bulk solid phase of AlF3 [R-3c], etch reaction AlF3(s) + H2O(g) → AlF2(OH)(g) + HF(g); ωB97M-V//r2SCAN+rVV10 (remark: only r2SCAN+rVV10 has a lab check's verdict); total reaction energy per atom removed: 3.69 eV
Ni at the coincidence interface of Ir(111) with cubic (3C) SiC(111) terminated by Si, on the most loosely packed Ir site, 0.77 nm²/solute, 4:3 matched surface cells, rotated 30°, SiC strained by 1.9%/1.9%; DFT (r2SCAN) (remark: not checked against measurements; an idealized interface, with no sites tried inside the SiC); segregation energy from substitutional solution in bulk iridium (negative when the solute is bound): -0.31 eV
amorphous indium gallium zinc oxide with an atomic ratio of In:Ga:Zn = 1:4:1, Ga atom (bonded to 4 O at 1.82 to 1.88 Å) (the highest in coupling of 3 such), quenched structure 4, no defects; r2SCAN with semicore states (remark: such values missed their lab check; a learned potential made the glass); gallium-71 quadrupolar coupling C_Q: 19.4 MHz
bare monoclinic ZrO2(-111), ordered monolayer of the phosphonic acid C11H26NO3P (R-PO(OH)2 → RPO3H* + H*, R = 11-aminoundecyl, H* on a surface anion), 2.25 molecules per nm², 1 per cell; rev-vdW-DF2 (remark: protons moved, so the layer isn't quite the equation's product); number of gauche defects in the tails: 0 per cell; ⟨N_bonds⟩ (molecule–surface): 3 per molecule; mean bond length between adsorbate O and surface Zr: 2.19 Å
MFM capacitor at V = 0 (film: Pca21 Hf0.5Zr0.5O2 (111), both electrodes: Ru (0001)), 6 cation planes, ordered alloy film, hcp Ru strained in-plane to the film, monodomain with abrupt interfaces, P from cubic fluorite, top electrode's first atomic layer swapped entirely for Al, down-polarized (away from the top interface); r2SCAN+rVV10 (remark: not checked against measurements); out-of-plane polarization at the film center normalized to the bulk value: 130 %
orthorhombic Ni1 Si1 [Pnma, No. 62], I_i, I kicks out one Si and occupies its site, HI and H2 partial pressures of 1 bar each, neglecting compound formation; PBEsol on rescaled r2SCAN geometries (remark: not checked against measurements; the lowest interstitial has a host atom off its site, which may take a high barrier to reach; the small cell strains the interstitial, raising its energy); log₁₀ ceq (dissolved I atoms per host atom, T = 100 °C): -91.4; log₁₀ ceq (dissolved I atoms per host atom, T = 400 °C): -53.1; log₁₀ ceq (dissolved I atoms per host atom, T = 800 °C): -35.2
ordered ZnSe0.25S0.75 [P-43m], potassium-on-zinc substitution, ordered alloy, at the chemical-potential limit that minimizes the defect formation energy, μ_K = -2.18 eV and μ_Zn = -1.56 eV referenced to the elements; r2SCAN with HSE06 band edges + a polaron self-interaction correction (remark: not converged with the cell's size; not checked against measurements); formation energy in the 0 charge state with the Fermi level at the valence band maximum: 2.74 eV
near-interface Si dangling bond with three O back-bonds at SiO2/Si-strained Si0.5Ge0.5(001), 3.6 Å into the amorphous SiO2 from interface 2, total charge 0, reaction: Si• + NH3 → Si-NH2 + H; HSE06 + transition-state theory with a kT/h prefactor (remark: one path at one site in one model; the bonds that change differ from those named; an end point may not be fully relaxed; more than one step, with one saddle converged; the products have a lower arrangement; not checked against measurements); log10 of the reverse-reaction rate per second with zero-point vibrational energy correction, 125 °C: 10.0; log10 of the reverse-reaction rate per second with zero-point vibrational energy correction, 400 °C: 11.4
clean Si(001)-2x1 with its in-plane lattice constant changed by +1.5%, neutral Te atom on Si's site, 2.44 nm² surface cell; RPBE//r2SCAN+rVV10 (remark: r2SCAN+rVV10 missed its lab check; its electronic state is in doubt; may include the trapping of the dopant's carrier); segregation energy from layer 9 to layer 3 (between dimer rows), negative if favorable: -0.75 eV; layer-9-to-layer-3 segregation energy, beneath-dimer-row position, negative values favour segregation: -0.69 eV; fourth-layer segregation energy between the dimer rows, referenced to the ninth layer, negative if favourable: -0.65 eV
reaction CuCl* + H* → Cu* + HCl* on Al/Cu-terminated η2-CuAl(001) (axes b < c < a); RPBE//rev-vdW-DF2 (remark: only an estimate, as no saddle converged; the top lies below the separated reactants or products); E_act vs. separately adsorbed reactants: 1.75 eV
amorphous Ga-Zn mixed oxide with a molar Ga-to-Zn ratio of 1:2, Ga atom (bonded to 4 O; 3.97 Å from the defect) at an O vacancy (charge 0; the missing O was bonded to 1 Ga and 2 Zn; nearest metals Zn at 1.3 Å, Ga at 1.6 Å, Zn at 2.2 Å, Zn at 3.4 Å and Ga at 3.4 Å); DFT (r2SCAN) (remark: such values missed their lab check; a learned potential made the glass); gallium-71 quadrupolar coupling C_Q: 11.4 MHz; electric-field-gradient (EFG) asymmetry η: 0.42
an extra In atom in amorphous CaMgSi2O6, charge +1, mean over cells; HSE06 on r2SCAN geometries (remark: not checked against measurements; a learned potential made the glass; a lower path may be missing); energy barrier to migrate 10 Å from the most stable site: 2.30 eV
clean (111) surface of iridium, surface Ir atom (bonded to 9 Ir, and to Cl and Ti of the adsorbate; 0.1 Å above the adsorbate-free surface's top heavy atom; one of 2 alike) beside the adsorbed product of the step TiCl4 → TiCl3* + Cl*, θ = 0.98 nm⁻²; r2SCAN+rVV10 (remark: the product may have lower forms); shortest Ir–Ir bond length: 2.70 Å; d_max(Ir–Ir): 2.82 Å; Ir–Cl bond length to the adsorbate: 2.50 Å; Ir–Ti bond length to the adsorbate: 2.94 Å
a-In2O3, O atom (bonded to 4 In; 3.04 Å from the defect) at an O vacancy (charge +2; the missing O was bonded to 3 In; nearest metals In at 2.3 Å, In at 2.3 Å, In at 2.6 Å, In at 3.0 Å and In at 3.5 Å); LAK on r2SCAN geometries (remark: such values missed their lab check; a learned potential made the glass; includes a lasting rearrangement of the glass); oxygen-17 quadrupolar coupling C_Q: 1.96 MHz
Al(C2H5)3 on EtCp-precovered (3.0 nm⁻²) Al/Ni-terminated NiAl(110), surface cell area 1.64 nm²; optB88-vdW//rev-vdW-DF2 (remark: the same calculation in rev-vdW-DF2 missed its lab check on clean surfaces; it may split as it lands); adsorption energy (negative values indicate binding): -1.43 eV
Mn substituting for Co at the Σ3 (112)[1-10] symmetric tilt grain boundary in fluorite CoSi2, substituting for Co 1.2 Å from the boundary plane, one solute atom per 1.04 nm²; DFT (r2SCAN) (remark: not checked against measurements); energy change on moving the solute from a substitutional site in bulk CoSi2 to the segregation site: -0.54 eV
O_i close to the Si(001)–HfO2 boundary, 0.9 Å into the amorphous HfO2 from interface 2, the lower (001) face of Si against HfO2, bonded to 1 Hf + 1 Si at charge 0, bonded to 1 Hf + 1 Si at charge -2; hybrid DFT (HSE06) (remark: one site in one model; one charge is only metastable; the glass itself may hold the carrier; the defect moves or rebonds away from this site; this method missed its lab check; includes rebonding); mass-weighted atomic displacement on charge capture or emission, ΔQ (0/-2): 20.0 amu^½ Å
H-Ge(111) surface with each top Ge atom singly terminated, etch step (*Ge)GeF3 + H2O(g) → *GeH + GeF3(OH)(g) (H2O breaking the last Ge-Ge back bond), 1.25 nm² surface cell; r2SCAN+rVV10 (remark: not checked against measurements); E_ads = E(surface + reactant) − E(surface) − E(reactant): -0.39 eV; reaction energy from separated reactants to separated products: 0.66 eV; relative energy of the adsorbed product state (separated reactants = 0): 0.38 eV; desorption energy of the gas-phase product: 0.28 eV
H-containing amorphous SiBCN (8 at.% H, simulated as Si28B24N54C8H10), reaction B-C + HBr → B-Br + H-C of one molecule with one B-C bond, at one 1.63 Å bond picked for a low transition state, with the attacked B bonded to 2 N and 1 C, and the leaving C to 3 B and 1 Si at angles of 99°, 117° and 120° to the bond, before the molecule comes; r2SCAN+rVV10 (remark: the glass is a bond-switching model); Bader charge on B at the site of attack: 2.16 e; q_Bader(leaving C): -2.66 e
clean Sc2O3(111) surface of the bixbyite phase, reaction Sc* + CH3OH(g) → Sc(OCH3)* + H* (on O) at a top Sc atom (originally bonded to 5 O), 1.67 nm² surface cell; rev-vdW-DF2//r2SCAN+rVV10 (remark: not checked against measurements); energy of reaction for ligand uptake: -1.75 eV
shorted metal/ferroelectric/metal capacitor with a tetragonal BaTiO3 (001) film (space group P4mm) between a SrO-ended SrRuO3(001) bottom contact and an Ag(001) top contact, 17 cation planes terminated by TiO2, cubic perovskite SrRuO3 and fcc Ag electrodes strained to the film, abrupt, single domain, P pointing away from the top electrode after spontaneous back-switching from the opposite direction; LDA on r2SCAN+rVV10 geometries (remark: the same calculation in HSE06 missed its lab check; sensitive to spin; carriers spilled into the film in r2SCAN+rVV10, so barriers and fields reflect a pinned band edge, not the interface); n-type SBH (polarization away from the interface): -0.07 eV; electron SBH at the interface on the head side of the polarization vector: 0.00 eV; hole barrier height for polarization directed away from the interface: 1.85 eV; p-type SBH (polarization into the interface): 1.78 eV
monoclinic Ga1 In1 O4 Zn1 [P2/m, No. 10], nearest-neighbor Si_Ga–v_In pair, ordered-cation cell, In site, coordination number 6 (O), d_avg = 2.19 Å, M = 2 μB (q = 0), M = 1 μB (q = -1); HISS (remark: one charge is never the lowest (negative U); the same atoms are lower as another defect; this method missed its lab check); (0/−) thermodynamic transition level above the valence band edge: 1.60 eV; (0/−) thermodynamic transition level below the conduction band edge: 2.44 eV
Si-I, K_i, defect charge of +1; HSE06 (partly with r2SCAN force constants) + T-matrix (remark: not checked against measurements); lowest-lying phonon scattering resonance frequency, phase-shift derived, sharp or broad: 7.0 THz
freestanding (112)-oriented tetragonal HfO2 (P42/nmc) thin film with a thickness of 8 cation layers, hkl in the 3.6 × 3.6 × 5.2 Å cell setting, NH-for-O substitution at 1 per 36 Å² on each face; LDA on r2SCAN+rVV10 geometries (remark: not checked against measurements; it may have no barrier to the lower form; only metastable); surface formation energy (mean of both faces, relative to the crystal and free NH3 and H2O at 0 K): 2.22 J m⁻²; formation energy relative to bulk monoclinic P21/c and gas-phase NH3 and H2O at 0 K: 745.2 meV per cation